Calculated properties

r2SCAN run on silicon carbide [F-43m], F_C at the C core of the 90° Shockley partial dislocation, Burgers vector 1/6⟨112⟩, line along ⟨110⟩, glide plane (111), core structure: glide set, with the double-period reconstruction, one defect per 12.3 Å of line (remark: an electronic state is unsure) finished: distance from F to its nearest atom (at the core, charge +1) = 1.80 Å, Löwdin charge of F (at the core, charge +1) = -0.40 e, distance of its best site from the core's centre (charge +1) = 0.4 Å, excess Voronoi volume of its best site in the clean core (charge +1) = -4.4 %
r2SCAN run on gallium(III) nitride [P6_3mc], F interstitial at a threading edge dislocation, Burgers vector 1/3⟨11-20⟩, line along [0001], glide plane (1-100), core structure: 8 ring, one defect per 10.4 Å of line finished: distance from F to its nearest atom (in the bulk, charge -1) = 1.97 Å, Löwdin charge of F (in the bulk, charge -1) = -0.44 e